Simulation summary

Q: What does PBEsol give for intermetallic Ru4Al3In9 (P1) (+2.4% biaxial strain in the (001) plane)?
A: The strain energy is 11.55 meV per atom and the direction-averaged in-plane stress σip (positive for tension) is 3.580 GPa.